DFT results

NbRhSb in F-43m, #216 by r2SCAN+rVV10 → net magnetization 0.33 μ_B/atom
In2Al4O9 in P-3c1 by r²SCAN → net magnetization 0.00 μ_B/atom
RaCa2O3 in P-3m1, #164 by r²SCAN → net magnetization 0.00 μ_B/atom
rubidium fluorosulfite in P2_1/m, #11 by r2SCAN+rVV10 → net magnetization 0.00 μ_B/atom
pyrochlore-type lanthanum zirconium oxide by r²SCAN → net magnetization 0.00 μ_B/atom
Mn5Si3-type Zr5Si3 in P6_3/mcm, #193 by r²SCAN → net magnetization 0.00 μ_B/atom
HfSn in P2_13, #198 by GGA-PBEsol → net magnetization 0.00 μ_B/atom
MnFeGa in P6_3/mmc, #194 by r²SCAN → net magnetization 2.00 μ_B/atom
Ta4Mo3Fe in Pmmm, #47 by r²SCAN → net magnetization 0.00 μ_B/atom
Co4Rh4Si in I4/mmm by r²SCAN → net magnetization 1.21 μ_B/atom
Mn2Fe3Ga3 in Pmmm, #47 by r²SCAN → net magnetization 1.69 μ_B/atom
Tm2NbCo2 in Immm, #71 by r²SCAN (remark: 4f moments left out) → net magnetization 0.00 μ_B/atom